DFT results

## amorphous Ga-Zn oxide (Ga:Zn = 2:1), O atom (neighbours Ga at 1.87 Å (which has 3 O), Ga at 1.88 Å (5 O), Ga at 1.98 Å (5 O); 3.06 Å from the defect) at an O vacancy (charge 0; the missing O was bonded to 3 Ga; nearest metals Ga at 1.4 Å, Ga at 1.6 Å, Ga at 2.0 Å, Zn at 3.4 Å and Ga at 3.5 Å), 1 eV broadening, energy scale calibrated to ZnO's measured peak
r2SCAN with a full core hole results
remark: such values missed their lab check; a learned potential made the glass
O K-edge XAS peak position (5th of 5 peaks): 546.5 eV

## non-crystalline In-Ga oxide of metal composition In:Ga = 1:2, O atom (neighbours Ga at 1.81 Å (which has 4 O), Ga at 1.95 Å (5 O), In at 2.22 Å (6 O); 2.66 Å from the defect) at an O vacancy (charge 0; the missing O was bonded to 1 In and 3 Ga; nearest metals Ga at 1.6 Å, Ga at 1.7 Å, Ga at 2.3 Å, In at 2.7 Å and Ga at 3.2 Å), smeared by 1 eV, energy axis anchored to the peak position measured for ZnO
r2SCAN with a full core hole results
remark: such values missed their lab check; a learned potential made the glass
O K-edge XAS peak position (5th of 5 peaks): 543.4 eV